{"compound": "Zr3SiS8", "space_group": "P-3m1", "method": "r2SCAN+D3(BJ)", "second-order elastic constant C33 [GPa]": 33.41, "second-order elastic constant C44 [GPa]": 8.92, "enthalpy of mixing ΔH_mix from the P-3m1 end members SiS2 and ZrS2 [meV/atom]": 97.43, "Hill-averaged Poisson ratio": 0.239}
{"compound": "Y4CS3", "space_group": "I4/mmm", "method": "DFT-PBEsol", "second-order elastic constant C33 [GPa]": 238.2, "second-order elastic constant C44 [GPa]": 49.65, "Hill-averaged Poisson ratio": 0.228, "aggregate compressional wave velocity V_P [km/s]": 6.342, "polycrystalline transverse sound velocity [km/s]": 3.765, "Debye temperature (elastic) [K]": 461.6}
{"compound": "PtAgF6", "space_group": "P-31c, #163", "method": "DFT-PBEsol", "second-order elastic constant C33 [GPa]": 51.96, "second-order elastic constant C44 [GPa]": 6.29, "Hill-averaged Poisson ratio": 0.396}
{"compound": "BaMgGe", "space_group": "P4/nmm, #129", "method": "DFT-r2SCAN", "second-order elastic constant C33 [GPa]": 51.98, "second-order elastic constant C44 [GPa]": 20.35, "Hill-averaged Poisson ratio": 0.214, "aggregate compressional wave velocity V_P [km/s]": 3.903, "polycrystalline transverse sound velocity [km/s]": 2.354, "Debye temperature (elastic) [K]": 252.9}